monoclinic NdYCl₃ (C2/m) by r2SCAN+rVV10 shifted to the HSE06 gap -> refractive index at 589 nm (along b) 2.18, refractive index at 589 nm (at 21° from a) 1.72, refractive index at 589 nm (at 49° from c) 2.79
MnTiO3 (P-1) by r2SCAN+U shifted to the HSE06 gap -> refractive index at 589 nm (nearly perpendicular to the ac plane) 2.24, refractive index at 589 nm (along a) 2.36, refractive index at 589 nm (at 6° from c) 2.52 [experiment: MnTiO3 (pyrophanite, R-3): refractive index 2.481 (at 589 nm, in the basal plane)]
orthorhombic BaSeS₃ (Pnma) by r2SCAN+rVV10 shifted to the HSE06 gap -> refractive index at 589 nm (along a) 2.44, refractive index at 589 nm (along b) 2.87, refractive index at 589 nm (along c) 2.75
monoclinic BaIn₂P₂ (P2₁/m) by r2SCAN+rVV10 shifted to the HSE06 gap -> refractive index at 589 nm (at 15° from a) 3.94, refractive index at 589 nm (along b) 4.00, refractive index at 589 nm (at 21° from c) 4.01
triclinic GdPSe₂S₂ (P1̄) by r2SCAN+rVV10 shifted to the HSE06 gap -> refractive index at 589 nm (at 19° from c) 2.56, refractive index at 589 nm (at 8° from a) 2.60, refractive index at 589 nm (at 20° from b) 2.75
rhombohedral MgIn₂N₂ (R3̄m) by r2SCAN shifted to the HSE06 gap -> refractive index at 589 nm (across c) 2.96, refractive index at 589 nm (along c) 3.25
triclinic C₁₃H₂₂N₂O₂ (P1̄) by r2SCAN+rVV10 shifted to the HSE06 gap -> refractive index at 589 nm (at 41° from b) 1.57, refractive index at 589 nm (at 21° from c) 1.66, refractive index at 589 nm (at 31° from a) 1.68
rhombohedral GaAl₇O₁₂ (R3̄) by r2SCAN shifted to the HSE06 gap -> refractive index at 589 nm (across c) 1.75, refractive index at 589 nm (along c) 1.74
YbBr2 (Pnnm) by r2SCAN+rVV10 shifted to the HSE06 gap -> refractive index at 589 nm (along a) 1.88, refractive index at 589 nm (along b) 1.90, refractive index at 589 nm (along c) 1.96
monoclinic NaHgF₄ (C2/m) by r2SCAN shifted to the HSE06 gap -> refractive index at 589 nm (along b) 1.53, refractive index at 589 nm (along a) 2.04, refractive index at 589 nm (perpendicular to the ab plane) 2.28
rhombohedral NaScPo₂ (R3̄m) by r2SCAN+rVV10 shifted to the HSE06 gap -> refractive index at 589 nm (across c) 4.03, refractive index at 589 nm (along c) 3.18
orthorhombic Y₄SeS₅ (Immm) by r2SCAN+rVV10 shifted to the HSE06 gap -> refractive index at 589 nm (along a) 2.60, refractive index at 589 nm (along b) 2.72, refractive index at 589 nm (along c) 2.59